First-principles data

langasite-type Sr3Al3Si2NbO14 | HSE06 hybrid DFT | calculated smallest direct gap: 5.681 eV
MnIn3Cd2S8 [No. 166] | r2SCAN meta-GGA | density of states within about 0.4 eV of the Fermi level: 0.145 states/eV per atom | spin polarisation near the Fermi level: 99.58 % | largest spin moment on one atom: 3.968 μB
Co2Ga2Ge [P-3m1], -1% biaxial strain in the (0001) plane | DFT-LDA | density of states within about 0.2 eV of the Fermi level: 0.626 states/eV per atom
CrCdKBr6 [No. 149], -0.5% biaxial strain in the (0001) plane | SevenNet-l3i5 (machine-learned potential) | volume: 34.4 Å³/atom
C3H5N3O8 [No. 36] | rVV10 | lowest optical phonon at the zone centre (negative if imaginary): 33.71 cm⁻¹
NaCrHfTe4 [Cm], spins alternating (110) planes | r²SCAN+rVV10 (remark: doubtful: it includes the strain energy of another functional's geometry) | energy relative to the ferromagnetic start: 24.54 meV per Cr atom
AlCu3Nb [No. 63] | HSE06 hybrid DFT | calculated band gap: 0.00 eV
Pd6TiSc [No. 123] | HSE06 hybrid DFT (remark: doubtful) | density of states within about 0.2 eV of the Fermi level: 0.186 states/eV per atom
hcp copper | BLYP | density of states within about 0.2 eV of the Fermi level: 0.323 states/eV per atom | mean Fermi velocity: 10.40 10⁵ m/s
Mn3STe2 [Imm2] | PBEsol+DMFT (remark: not the ground state) | largest lasting moment of a d shell in the paramagnet: 4.816 μB | largest instantaneous moment of a d shell: 4.835 μB
CrMnRh4Al2 [P4/mmm] | r2SCAN meta-GGA | energy of formation: -0.76 eV/atom
MoOBr2 [C2/m], at 4 GPa | r²SCAN+rVV10 | longest distance from O to its first shell of neighbours: 1.873 Å | change in volume: -8.379 %
Pd2BaS4 [No. 11], -0.8% biaxial strain in the (001) plane | DFT (PBEsol) | energy relative to the unstrained cell: 0.690 meV/atom | mean in-plane stress, positive in tension: -0.589 GPa
scheelite-type BaWO4 [I41/a], +4.5% shear strain between [001] and [110] | mBEEF (remark: doubtful) | mean electron mass: 3.03 m_e
PtTaTe4 [No. 10] | DFT (PBEsol) (remark: doubtful: it includes the strain energy of another functional's geometry) | energy of formation: -0.29 eV/atom
NbTa3K4O12 [No. 229], -2% biaxial strain in the (111) plane | DFT-LDA | calculated smallest direct gap: 1.897 eV
CoPbNaH6 [No. 216] | DFT (PBEsol) | mean electron mass: 0.57 m_e
Ni2TaCd [No. 123] | HSE06 hybrid DFT (remark: without LO-TO splitting) | top optical phonon: 230 cm-1
GaLuF6 [No. 148] | HSE06 hybrid DFT | energy of formation: -3.53 eV/atom
iron oxychloride [No. 13] | PBEsol+DMFT | largest lasting moment of a d shell in the paramagnet: 4.722 μB | largest instantaneous moment of a d shell: 4.747 μB
W3MoS7Se [No. 156] | rev-vdW-DF2 | volume: 18.3 Å³/atom
W3TaSe8 [No. 44], +1% uniaxial strain along [100] | r²SCAN+D3(BJ) | lattice constant a: 3.374 Å | lattice constant b: 25.88 Å | lattice constant c: 5.771 Å | density: 8.993 g/cm³ | mean distance to the nearest neighbour: 2.537 Å | shortest distance from W to its first shell of neighbours: 2.526 Å
SrCs2F4 [No. 139] | r²SCAN+D4 | mean electron mass: 0.48 m_e
rock-salt tantalum carbide, +1.6% biaxial strain in the (001) plane | DFT (PBEsol) | lowest optical phonon at the zone centre (negative if imaginary): 508.2 cm⁻¹
ZnCdMg3SeTe4 [No. 8] | r2SCAN meta-GGA | lowest optical phonon at the zone centre (negative if imaginary): 33.94 cm⁻¹ | mean electronic relative permittivity: 5.775 | long-wavelength refractive index (mean over directions): 2.403
W12MoNb2Ta [No. 69], at 8 GPa | HSE06 hybrid DFT | volume: 15.7 Å³/atom
PdCs2H6 [No. 225] | DFT (PBEsol) | volume: 19.4 Å³/atom
NiRu4Co5 [No. 156] | MACE-MPA-0 (machine-learned potential) | energy of formation: 0.13 eV/atom
YAgSi [P63/mmc] | r2SCAN meta-GGA | lowest optical phonon at the zone centre (negative if imaginary): -85.23 cm⁻¹
ZnCd4S3Te2 [No. 8] | MACE-MPA-0 (machine-learned potential) | volume: 28.7 Å³/atom
Y2Ba2Si2O [No. 139] | MACE-MPA-0+D3(BJ) (machine-learned potential) | volume: 26.6 Å³/atom
GaFe6Ge [No. 123] | LDA (VWN) | net moment: 1.66 μB/atom